Computed values

[LAK on r2SCAN geometries] amorphous Ga-Zn mixed oxide with a molar Ga-to-Zn ratio of 1:1, O atom (bonded to 1 Ga and 2 Zn; 3.02 Å from the defect) at interstitial H (charge +1; as a hydroxyl; nearest metals Zn at 2.4 Å, Zn at 2.4 Å, Zn at 2.6 Å, Ga at 2.7 Å and Zn at 2.7 Å) (remark: such values missed their lab check; a learned potential made the glass; includes a lasting rearrangement of the glass): electric quadrupole coupling constant C_Q of the O-17 nucleus = 4.63 MHz
[r2SCAN+rVV10] polar orthorhombic (Pca21) Hf0.5Zr0.5O2 with Sr on 3.12% of the cation sites and Ta on 6.25% of the cation sites, stress-free, one quasi-random Zr15Hf14Ta2SrO64 cell, uniform polarization reversal with oxygen crossing the cation planes, through Pbcm: volume per cation site at the transition state = 32.95 Å³, calculated E_gap (at the transition state) = 4.11 eV
[PBE0-D3(BJ)/SMD//B3LYP-D4 with no outer waters and a literature proton hydration energy] dissociation of aqueous [Fe(C6H6O7)(H2O)3] into H⁺ and [Fe(C6H5O7)(H2O)3]⁻, ligand, in any protonation state: citrate (remark: the same calculation in ωB97M-V/SMD missed its lab check; the method's mean absolute error on like measurements is 4.1 log units): dissociation constant (pKa, 25 °C) = 5.6
[LDA] rutile TiO2 with 1 Ti replaced by B and 1 O by F in a supercell of 16 formula units, space group P1, lowest-energy configuration sampled, fully relaxed at zero pressure, a ≤ b in the parent rutile frame (remark: not checked against measurements; the rutile cell can't hold a distortion that may lower it; the cell is polar, so this may be a frozen ferroelectric's response; undoped rutile TiO2 comes out much too soft; includes local shifts around the defects): polarization estimated from nominal ionic charges = 16.4 μC/cm²
[r2SCAN+rVV10] Si(110), with one F on each top Si atom, etch step (*Si)(*SiF)2SiF + F2(g) → (*SiF)2SiF2 + *SiF (F2 breaking the Si-Si back bond), 1.25 nm² cell (remark: its k-points omit Γ, so the gap may be too wide): vacuum-referenced highest occupied eigenvalue of the slab prior to the step = -7.01 eV, slab conduction band minimum (CBM) including surface states, relative to vacuum, before reaction = -5.02 eV, vacuum-aligned highest occupied level of the product slab, free of gaseous products = -7.10 eV, lowest unoccupied eigenvalue of the reacted slab, referenced to the vacuum level, with no gas-phase products present = -5.08 eV
[r2SCAN] monoclinic (P21/c) ZrO2 with Sr on 6.25% of the cation sites and W on 6.25% of the cation sites, stress-free, one quasi-random Zr28Sr2W2O64 cell: mean static relative permittivity at constant strain = 22.7, minimum principal static dielectric constant (clamped, constant strain) = 18.1, intermediate principal low-frequency dielectric constant at constant strain, ionic plus electronic = 23.9, largest eigenvalue of the static dielectric tensor at fixed strain = 26.1
[r2SCAN+rVV10] shorted PbTiO3-based FeCAP (P4mm phase, (001) orientation) with V(001) electrodes, 16 cation planes thick, ending in TiO2 below and PbO above, bcc V strained to fit the film, abrupt single-domain model, at the bottom electrode (remark: this method missed its lab check; the electrode is strained by up to 7.9%; carriers spilled into the film in r2SCAN+rVV10, so barriers and fields reflect a pinned band edge, not the interface; electrons in the film probably pin an interface's barrier; sensitive to the k-mesh; includes any change in the interface's bonding): n-type SBH difference between polarization states (away from minus toward the electrode) = 0.22 eV
[PBE0-D3(BJ)//ωB97X-D3(BJ)] H⁺ fragment ion production via e⁻ + SbH2(NiPr2) → SbH(NiPr2) + H⁺ + 2e⁻ in the gas phase (remark: not checked against measurements): thermochemical threshold at 0 K = 16.12 eV
[r2SCAN] antipolar Pbca-Hf0.5Zr0.5O2 with 6.25% of the host cations replaced by lanthanum and 6.25% by phosphorus, zero stress, one Hf14Zr14La2P2O64 special quasirandom structure (SQS) (remark: not checked against measurements; the polar phase is strongly distorted; a more distorted form of the stress-free polar phase is lower): energy relative to the polar orthorhombic Pca2_1 phase = -17.8 meV per formula unit
[r2SCAN+rVV10] polar Pca2₁ Hf0.5Zr0.5O2 with cation-site fractions of 3.12% Ba and 6.25% Ta, fully relaxed at zero stress, one Zr15Hf14Ta2BaO64 special quasirandom structure, uniform switching path that exchanges the polar and spacer layers (remark: not checked against measurements): polarization switching barrier = 54.9 meV per formula unit, energy of the polarization-reversed state with respect to the starting state, for a fixed dopant arrangement = 0.3 meV per formula unit, spontaneous polarisation along c, taken as half the switched charge = 53.8 μC/cm²
[transition-state theory on RPBE-D3(0) on r2SCAN+rVV10 geometries] single C atom on free-standing monolayer 1H-WS2 with two S vacancies, one per face, as close together as possible (remark: not checked against measurements; bonds of the sheet break open; only between two bound sites, not for getting free; leaving the opening costs more; rough, by a factor of ten or more; no tunnelling): decimal logarithm of the 25 °C crossing rate in s⁻¹ over the through-sheet barrier from the as-landed state = 3.3, decimal logarithm of the 400 °C crossing rate in s⁻¹ over the through-sheet barrier from the as-landed state = 8.8
[RPBE//r2SCAN+rVV10] initially bare, fully dehydroxylated (siloxane-bridged) α-quartz SiO2(0001) after loss of 3.5 O/nm² and uptake of 2 Cl per O lost, reaction O(surface) + Cl2(g) → 2 Cl(surface) + 1/2 O2(g), A = 1.44 nm² per surface cell (remark: not checked against measurements; a rebuilt layer, which a real surface needn't reach): avg. reaction energy, zero to current coverage = 0.25 eV
[PBEsol] Pd diffusion along the Σ11 (113)[1-10] symmetric tilt grain boundary in fcc Cu (remark: the same calculation in r2SCAN missed its lab check): Q along [1-10] (formation + migration) = 1.49 eV, Q along [33-2] (formation + migration) = 1.95 eV, activation energy difference relative to bulk diffusion, along the easiest direction = -0.72 eV, activation energy in the easiest direction minus the bulk value, plus the segregation energy = -0.84 eV
[r2SCAN+rVV10//rev-vdW-DF2] loss of one H atom from adsorbed H2O to the Mo(110) surface, leaving OH* and H*, at a (CH3)3CN precoverage of 2.9 per nm², lateral cell area: 1.75 nm² (remark: the same calculation in rev-vdW-DF2 missed its lab check on clean surfaces' barriers; the clean surface's cell may differ in width): E_TS(covered) − E_TS(clean), both relative to the gas phase = 0.17 eV
[r2SCAN ΔSCF on r2SCAN+rVV10 geometries] clean NiSi(010) surface (indexed in Pnma with b as the shortest axis), B atom (bonded to 3 H, and to Si and 2 Ni of the surface) of intact adsorbed BH3, at a coverage of 0.89/nm² (remark: its lab check passed, but had no case like this; the thin slab distorts; the surface is metastable, as it has a lower form): binding energy of the B 1s photoemission line (zero at the Fermi level, calibrated using one measured line) = 188.66 eV
[r2SCAN+rVV10] polar Pca2₁ HfO2 with cation-site fractions of 3.12% Ba and 3.12% Mo, zero stress, single Hf30BaMoO64 SQS, single domain, axis 1 ∥ long axis, axis 3 ∥ P (fluorite reference) (remark: not checked against measurements; functionals disagree widely): clamped-film piezoelectric coefficient d33,f along c = -4.73 pm/V